Calculated properties

Hf2Mn3Fe (space group P63/mmc), (10-10) surface, 8.3 Å film | GGA-PBEsol | E_surf 2.85 J/m^2